Simulation summary

Formula & System & Method & Remark & Result \\
\hline
low-density amorphous structure of InGaZnO$_{4}$ at 5.53 grams per cubic centimetre & In atom (bonded to 5 O; 3.38 Å from the defect) at interstitial H (charge -1; as a hydroxyl; nearest metals Zn at 2.4 Å, Ga at 2.5 Å, In at 2.5 Å, In at 2.8 Å and Ga at 3.2 Å) & r²SCAN & not checked against measurements; a learned potential made the glass; metals trap two of the electrons, and in HSE06 such forms are almost never as stable as charge +1; includes a lasting rearrangement of the glass; without the cell's charged background, about 0.2 eV higher per unit of positive charge; with the core hole its sign may differ & In 1s binding energy shift in the initial-state approximation, relative to the In mean in the pristine film -0.21 eV; initial-state chemical shift of the In 1s XPS binding energy from the same atom's defect-free value -0.15 eV \\
a-SiO$_{2}$ (4.1 OH/nm²) & reaction O-[C4H12NSi]* + CoCp2 → O-Co(C5H5)* + [C4H12NSi]C5H5 (CoCp2 = bis(cyclopentadienyl)cobalt) at a full inhibitor layer of bis(dimethylamino)dimethylsilane (bound by SiMe2(NMe2)2 + H* → SiC4H12N* + C2H7N; 2.1 per nm²), less one molecule per cell,, surface cell area 1.45 nm² & optB88-vdW//r²SCAN+rVV10 & not checked against measurements; from a constrained structure, not a true saddle; one patch of a glass that a learned potential made; the reference layer relaxed to a lower form; the slab has a lower form & E$_{TS}$ relative to the separated reactants 2.37 eV; ΔE‡ (from the adsorbed state) 3.31 eV \\
surface-aminated monoclinic HfO$_{2}$(001) with 3.8 × 10¹⁴ bridging NH$_{2}$/cm² and 3.8 × 10¹⁴ bridging OH/cm², after adsorption of 7.6 × 10¹⁴ HCl/cm² & 1.05 nm² supercell & r²SCAN+rVV10 & a rebuilt layer, which a real surface needn't reach; the starting surface has a lower form & mean Bader charge before modification of surface Hf bonded to 1 Cl of the added atoms 2.69 e; q_Hf from Bader analysis, averaged over surface Hf with 1 bonded added Cl, after modification 2.71 e; mean length of the intact back bonds to N, O before the modification (surface Hf bonded to 1 Cl of the added atoms) 2.142 Å; mean length of the intact back bonds to N, O after the modification (surface Hf bonded to 1 Cl of the added atoms) 2.125 Å \\